formula, method, O chemisorption energy at 1/4 ML [eV], adsorption energy E_ads of the O added between 1/4 and 1/2 ML [eV], adsorption energy E_ads of the O added between 1/2 and 1 ML [eV], ω_⊥ of adsorbed O at θ = 1/4 ML [cm⁻¹]
O on the Pd(111)-supported Re monolayer with an interlayer of Ir (slab strained by -4%), PET-MAD (a learned potential), -3.83, -3.90, -3.59, 544
O on the Ru(0001)-supported V monolayer with an interlayer of Os (slab strained by -3%), PET-MAD (a learned potential), -6.44, -5.97, -4.92, 547
oxygen on a monolayer of Al on Os on Pd(111), PET-MAD (a learned potential), -5.41, -5.28, -6.18, 408
oxygen on Ru(0001) at +8% strain, PET-MAD (a learned potential), -4.18, -3.60, -3.05, 432